Crystal  Case  Theory  Remark  Result
gas-phase EI fragmentation pathway MoSF + e⁻ → MoS + F⁺ + 2e⁻  -  ωB97M-V//ωB97X-D3(BJ)  not checked against measurements  reaction threshold energy from thermochemistry at 0 K 23.08 eV
the Σ37 (743)[-111] symmetric tilt grain boundary in bcc Mo  -  LAK + Landauer transport  the same calculation in r2SCAN missed its lab check  areal resistance 0.773 fΩ m²; average probability of electron reflection 47.1 %; Landauer–Büttiker conductance per unit area 0.6090 ×10¹⁵ S/m²
gas-phase EI fragmentation pathway SiF2Cl2 + e⁻ → SiFCl2 + F⁺ + 2e⁻  -  ωB97M-V//ωB97X-D3(BJ)  not checked against measurements  reaction threshold energy from thermochemistry at 0 K 24.21 eV
amorphous SiO2 on an amorphous InGaZnO4 substrate  O atom (bonded to 2 Si at 1.59 to 1.61 Å with an angle of 134°; 5.6 Å into the amorphous SiO2 from the interface) in a stack  PBEsol ΔSCF on HSE06 geometries  atoms' shifts narrowly missed their lab check; one small model of the interface; includes this model's interface dipole  ΔBE(O 1s) vs. the amorphous InGaZnO4 interior mean 1.41 eV; initial-state (IS) term of the O 1s core-level shift (CLS) with the mean line inside the amorphous InGaZnO4 taken as zero -0.56 eV; O 1s final-state shift vs. the mean BE inside the a-InGaZnO4 layer 1.97 eV